Simulation summary

Compound; Symmetry; Case; Theory; Remark; Surface energy [J/m2]; observed
In; I4/mmm; (001) surface, 11.3 Å film; DFT-PBEsol; -; 0.50; In (I4/mmm): mean surface energy 0.674 J/m² (high temperature, near melting point)
GaAl3PAs3; Cm, #8; (010) face, film 8.0 angstroms in thickness; SCAN; doubtful: it includes the strain energy of another functional's geometry; 0.86; -
magnesium oxide (MgO); F-43m, #216; (110) face, film 4.9 angstroms in thickness; DFT-PBEsol; doubtful: it includes the strain energy of another functional's geometry; 1.41; MgO (Fm-3m): mean surface energy 1 J/m² (298 K, in vacuum or inert gas)
γ-CuCl; -; (110) face, film 16.8 angstroms in thickness; DFT-r2SCAN; doubtful: it includes the strain energy of another functional's geometry; -0.14; -
CdGeN2; P3m1; (11-20) surface, 8.2 Å film; PW91; doubtful: it includes the strain energy of another functional's geometry; 0.58; -
anhydrite (CaSO4); Cmcm; (001) surface, 10.5 Å film; DFT-PBEsol; -; 0.36; -
NiAs-type MgTe; P63/mmc; (10-10) surface, 11.0 Å film; DFT-PBE; -; 0.40; -
TaMoCN; P3m1; (11-20) surface, 8.8 Å film; DFT (LDA); doubtful: it includes the strain energy of another functional's geometry; 2.94; -
CaBi2 intermetallic; Cmcm, #63; (001) face, film 9.0 angstroms in thickness; r2SCAN+D3(BJ); doubtful: it includes the strain energy of another functional's geometry; 0.66; -
WSiGe; P3212, #153; (0001) face, film 4.5 angstroms in thickness; DFT (LDA); doubtful: it includes the strain energy of another functional's geometry; 2.09; -
B20 RuSi; -; (001) face, film 7.1 angstroms in thickness; DFT (LDA); doubtful: it includes the strain energy of another functional's geometry; 2.55; -
hexagonal WSi2; P6222; (0001) surface, 6.6 Å film; DFT-r2SCAN; doubtful: it includes the strain energy of another functional's geometry; 2.10; -
MoSi2C3; Imm2; (010) surface, 19.3 Å film; DFT-PBE; -; 1.49; -
η-AuSn4; Ccce, #68; (110) face, film 11.5 angstroms in thickness; DFT-PBEsol; -; 0.57; -
beta-TeO3; -; (11-20) face, film 7.6 angstroms in thickness; MACE-MPA-0 (machine-learned potential); -; 0.88; -
InGa2PAs2; Imm2, #44; (100) face, film 8.1 angstroms in thickness; WC; doubtful: it includes the strain energy of another functional's geometry; 0.67; -
CuPt-ordered InAlP2; R3m; (11-20) surface, 4.0 Å film; PET-MAD-S 1.6+D3(BJ) (machine-learned potential); -; 0.79; -
Ti4CN; I-4m2, #119; (100) face, film 4.2 angstroms in thickness; PET-OMAD-S (machine-learned potential); -; 1.97; -
niobium tungsten molybdenum carbide (NbWMoC3); Amm2, #38; (010) face, film 8.9 angstroms in thickness; DFT-PBEsol; doubtful: it includes the strain energy of another functional's geometry; 3.40; -
BN; F-43m; (110) surface, 7.7 Å film; SevenNet-0 (machine-learned potential); -; 2.58; -
iron niobium oxide (FeNbO4); Cmmm, #65; (100) face, film 9.8 angstroms in thickness; DFT-PBEsol; not the ground state; 1.10; -
Ni3Al4 intermetallic; C2/m, #12; (001) face, film 9.0 angstroms in thickness; AM05; doubtful: it includes the strain energy of another functional's geometry; 1.77; -
indium aluminum nitride (InAl2N3); P3m1, #156; (11-20) face, film 8.1 angstroms in thickness; DFT-r2SCAN; -; 1.75; -
iridium nickel silicide (IrNiSi2); Pmn21, #31; (100) face, film 5.2 angstroms in thickness; MACE-MPA-0 (machine-learned potential); -; 1.90; -
MgCdSTe; P3m1, #156; (11-20) face, film 4.3 angstroms in thickness; DFT-PBEsol; -; 0.27; -
ordered Cd0.5Hg0.5Te; Pmn21, #31; (100) face, film 4.6 angstroms in thickness; PBEsol+D3; -; 0.38; -
cesium iodide (CsI3); Pnma, #62; (010) face, film 17.0 angstroms in thickness; DFT-PBEsol; -; 0.06; -
BiSbSeTe2; Cm, #8; (010) face, film 6.4 angstroms in thickness; PET-MAD-S 1.6 (machine-learned potential); -; 0.39; -
titanium niobium oxide (TiNbO4); Cmmm, #65; (100) face, film 6.6 angstroms in thickness; vdW-DF-cx; -; 0.86; -
LaCuSbO; P4/nmm, #129; (100) face, film 8.2 angstroms in thickness; MACE-MPA-0 (machine-learned potential); -; 0.70; -
ω-Ti; -; (11-20) face, film 4.6 angstroms in thickness; DFT-PBE; -; 1.93; Ti (P63/mmc): mean surface energy 1.7 J/m²
zinc blende CdS; F-43m, #216; (110) face, film 8.3 angstroms in thickness; PW91; doubtful: it includes the strain energy of another functional's geometry; 0.35; -